* N migration along a Σ3 [11̄0](111) symmetric tilt boundary of bcc-Mo: GGA-PBEsol (remark: the same calculation in r2SCAN missed its lab check) relative stability of substitutional N (energy above the lowest-energy N state there) 1.10 eV, energy of N in the interstitial position above its ground-state configuration there 0.00 eV